DFT results

magnesium gallium hydride (MgGa$_2$H$_8$) (P-3m1) by rev-vdW-DF2 → hole effective mass m$_h$* harmonically averaged over directions 1.253 mₑ
Zn2SSe (P3m1), +0.75% biaxial strain in the (0001) plane by r²SCAN → hole effective mass m$_h$* harmonically averaged over directions 0.381 mₑ, strain energy 0.968 meV atom⁻¹, average in-plane stress (tensile positive) 1.073 GPa
KCuZrS3 (Cmcm) by LDA → hole effective mass m$_h$* harmonically averaged over directions 0.439 mₑ
Zn2Ga3AlO8 (R-3m), -0.75% biaxial strain in the (0001) plane by GGA-PBEsol → hole effective mass m$_h$* harmonically averaged over directions 1.950 mₑ, strain energy 1.575 meV atom⁻¹, average in-plane stress (tensile positive) -3.025 GPa
Sc2AlN3 (P-3m1), +2.4% uniaxial strain along [0001], other dimensions held by GGA-PBE → hole effective mass m$_h$* harmonically averaged over directions 0.431 mₑ, strain energy 8.376 meV atom⁻¹, uniaxial stress (+ tensile, − compressive) 10.81 GPa
ZnSO$_4$ (F-43m), at 1.5 GPa by GGA-PBEsol (remark: doubtful) → hole effective mass m$_h$* harmonically averaged over directions 6.689 mₑ
cubic CdF$_2$, at 8 GPa by GGA-PBE → hole effective mass m$_h$* harmonically averaged over directions 2.890 mₑ
ordered AlP$_{0.25}$As$_{0.75}$ (Pmm2), ε$_{biax}$ = +2.25% in the (001) plane by r²SCAN+D3(BJ) → hole effective mass m$_h$* harmonically averaged over directions 0.278 mₑ
indium copper gallium oxide (InCu$_2$GaO$_4$) (P-3m1) by GGA-PBEsol (remark: doubtful) → hole effective mass m$_h$* harmonically averaged over directions 2.884 mₑ
rubidium lead cadmium chloride (Rb$_2$PbCdCl$_6$) (P4/mmm) by GGA-PBEsol → hole effective mass m$_h$* harmonically averaged over directions 0.233 mₑ
MgSr$_2$BaGe$_2$O$_8$ (P-3m1), ε$_{biax}$ = -4.5% in the (0001) plane by GGA-PBE (remark: doubtful) → hole effective mass m$_h$* harmonically averaged over directions 1.478 mₑ, strain energy 38.96 meV atom⁻¹
HfPbSiGeO8 (Imm2) by GGA-PBEsol → hole effective mass m$_h$* harmonically averaged over directions 1.622 mₑ
lithium silver chloride (LiAgCl$_2$) (R-3m), -3% [0001] uniaxial strain by r²SCAN → hole effective mass m$_h$* harmonically averaged over directions 1.087 mₑ, strain energy 2.065 meV atom⁻¹, uniaxial stress (+ tensile, − compressive) -1.111 GPa
Ga$_3$P$_2$As (P3m1), [11-20], [0001] shear strain component = +3% by PBE+D3(BJ) → hole effective mass m$_h$* harmonically averaged over directions 0.183 mₑ
ordered CdSe$_{0.2}$Te$_{0.8}$ (R3m) by GGA-PBE → hole effective mass m$_h$* harmonically averaged over directions 0.117 mₑ, G$_{Hill}$ 13.39 GPa, Young's modulus (Voigt–Reuss–Hill average) 35.84 GPa, C11 58.23 GPa, C12 27.88 GPa
ordered Mg$_{0.2}$Zn$_{0.8}$S (R3m) by LDA → hole effective mass m$_h$* harmonically averaged over directions 0.430 mₑ
InB$_2$AlN$_4$ (P3m1) by GGA-PBE → hole effective mass m$_h$* harmonically averaged over directions 0.614 mₑ, G$_{Hill}$ 57.14 GPa, Young's modulus (Voigt–Reuss–Hill average) 157.0 GPa, C11 248.3 GPa, C12 205.8 GPa
barium strontium hafnium oxide BaSrHf2O6 (P4/mmm), +1.2% shear strain between [110] and [001] by SCAN (remark: doubtful) → hole effective mass m$_h$* harmonically averaged over directions 1.267 mₑ
CSi$_3$O$_8$ (C2/m) by vdW-DF-C09 → hole effective mass m$_h$* harmonically averaged over directions 1.413 mₑ
ordered Ga$_{1.5}$Al$_{0.5}$O$_3$ (Cm) by GGA-PBE → hole effective mass m$_h$* harmonically averaged over directions 3.443 mₑ
indium scandium oxide (InScO$_3$) (C2/m) by GGA-PBE → hole effective mass m$_h$* harmonically averaged over directions 2.734 mₑ
B$_8$N$_7$Sb (Fmm2) by vdW-DF-cx (remark: doubtful) → hole effective mass m$_h$* harmonically averaged over directions 0.511 mₑ
RbTlBr4 (P21/c) by GGA-PBEsol → hole effective mass m$_h$* harmonically averaged over directions 1.573 mₑ, G$_{Hill}$ 4.98 GPa, Young's modulus (Voigt–Reuss–Hill average) 13.37 GPa, Hill-averaged Poisson ratio 0.344, longitudinal sound speed in the polycrystalline material 2.126 km/s
Zn$_4$MgSe$_3$Te$_2$ (R3m) by PW91 → hole effective mass m$_h$* harmonically averaged over directions 0.252 mₑ
moissanite-6H (SiC), ε = +1% along [11-20], all other strain components zero by WC → hole effective mass m$_h$* harmonically averaged over directions 0.629 mₑ [measured: unstrained SiC (6H, P63mc): hole mass = 1 m_e (single overall value)]
BaGeO$_2$, sheet by WC → hole effective mass m$_h$* harmonically averaged over directions 1.882 mₑ
YSc2InN4 (Pmm2), -1% biaxial strain in the (001) plane by GGA-PBEsol → hole effective mass m$_h$* harmonically averaged over directions 0.450 mₑ, strain energy 3.374 meV atom⁻¹, average in-plane stress (tensile positive) -4.198 GPa
ordered Hg$_{0.25}$Zn$_{0.75}$S (P3m1), ε$_{biax}$ = +1.5% in the (0001) plane by LDA → hole effective mass m$_h$* harmonically averaged over directions 0.324 mₑ
scandium gallium aluminum nitride (ScGaAlN$_3$) (I4mm), ε$_{biax}$ = -3% in the (001) plane, all other strains zero by MS2 → hole effective mass m$_h$* harmonically averaged over directions 0.341 mₑ, strain energy 34.47 meV atom⁻¹, average in-plane stress (tensile positive) -19.43 GPa
SnY$_2$SiO$_7$ (Cm) by r²SCAN (remark: doubtful) → hole effective mass m$_h$* harmonically averaged over directions 3.881 mₑ
ordered Sn$_{0.5}$Si$_{0.5}$S$_2$ (C2) by r²SCAN (remark: doubtful) → hole effective mass m$_h$* harmonically averaged over directions 1.475 mₑ
LaYAlScO6 (R3) by GGA-PBE → hole effective mass m$_h$* harmonically averaged over directions 1.923 mₑ, G$_{Hill}$ 61.03 GPa, Young's modulus (Voigt–Reuss–Hill average) 156.9 GPa, C11 241.6 GPa, C12 98.71 GPa